Simulation summary

RPBE//rev-vdW-DF2 predicts that the reaction Ru(CH2CHCHCH2)(PhEt)* + O* → Ru(cyclo[C(CH2CH2)CHCHCHCHCH])(CH2CHCHCH2)* + OH* on Ru(10-15) precovered with 5.9 O per nm² (1.69 nm² cell, PhEt: ethylbenzene) (remark: the layer rearranges into a higher form than its reference, and a lower one may exist; the search may have missed a lower arrangement of the layer; the clean surface's cell may differ in width; the clean surface's value is doubtful; further bonds break past the saddle) has a transition-state destabilisation relative to the clean surface, both energies referenced to the gas (positive = less stable) of 2.56 eV. RPBE//rev-vdW-DF2 predicts that Cl elimination from Mo((CH₃)₃CN)2Cl₂* to Mo((CH₃)₃CN)2Cl* + Cl* on the Zn-covered (14.3 per nm²) (110) face of molybdenum (1.75 nm² cell) (remark: the clean surface's value is doubtful; the top lies below the separated reactants or products) has a transition-state destabilisation relative to the clean surface, both energies referenced to the gas (positive = less stable) of 2.58 eV. optB88-vdW//rev-vdW-DF2 predicts that the reaction Rh(Me-amd)(CO)2* → Rh(CO)2* + Me-amd* on Rh(111) precovered with 1.9 Me-amd per nm² (1.57 nm² cell, Me-amd: N,N'-dimethylacetamidinate) (remark: the same calculation in rev-vdW-DF2 missed its lab check on clean surfaces' barriers; the saddle has no imaginary mode on a rigid slab; the saddle is mainly another motion than the bond's breaking; it binds differently on the clean surface) has a transition-state destabilisation relative to the clean surface, both energies referenced to the gas (positive = less stable) of -0.13 eV. rev-vdW-DF2 predicts that Ta(CH₃)₃Cl₂* → Ta(CH₃)₃Cl* + Cl* on Ta-precovered, Al-terminated Al₃Ta(110) (17.9 Ta/nm²) (1.4 nm² cell) (remark: this method missed its lab check on clean surfaces' barriers; it binds differently on the clean surface) has a transition-state destabilisation relative to the clean surface, both energies referenced to the gas (positive = less stable) of -4.98 eV. optB88-vdW//rev-vdW-DF2 predicts that SiH₂I₂* → SiHI₂* + H* on the Si-terminated CoSi₂(111) surface with 1.8 PF₃/nm² preadsorbed (1.12 nm² cell) (remark: the same calculation in rev-vdW-DF2 missed its lab check on clean surfaces' barriers; the clean surface's value is doubtful) has a transition-state destabilisation relative to the clean surface, both energies referenced to the gas (positive = less stable) of 0.07 eV. RPBE//rev-vdW-DF2 predicts that the reaction NiCp(NO)* + H* → Ni(NO)* + CpH* on Ni/Si-terminated NiSi(111) precovered with 2.6 H per nm² (1.16 nm² cell) (remark: the layer rearranges into a higher form than its reference, and a lower one may exist; a lower path, on which other bonds change too, may exist; the clean surface's value is doubtful; only an estimate, as no saddle converged; further bonds break past the saddle) has a transition-state destabilisation relative to the clean surface, both energies referenced to the gas (positive = less stable) of 1.69 eV. optB88-vdW//rev-vdW-DF2 gives the reaction SiH3Cl* → SiH2Cl* + H* on Si-terminated Mo3Si(110) precovered with 8.9 Cl per nm² (1.35 nm² cell) (remark: the same calculation in rev-vdW-DF2 missed its lab check on clean surfaces' barriers; the saddle has no imaginary mode on a rigid slab; the layer rearranges into a higher form than its reference, and a lower one may exist; DFT didn't follow the whole path; it binds differently on the clean surface) a transition-state destabilisation relative to the clean surface, both energies referenced to the gas (positive = less stable) of 2.19 eV. optB88-vdW//rev-vdW-DF2 gives the dissociation of adsorbed CH₃CH₂OH into adsorbed CH₃CHOH and H on Ir(111) at an EtCp precoverage of 1.9 nm⁻² (1.61 nm² cell) (remark: the same calculation in rev-vdW-DF2 missed its lab check on clean surfaces' barriers; it binds differently on the clean surface; the clean surface's cell may differ in width) a transition-state destabilisation relative to the clean surface, both energies referenced to the gas (positive = less stable) of 0.07 eV.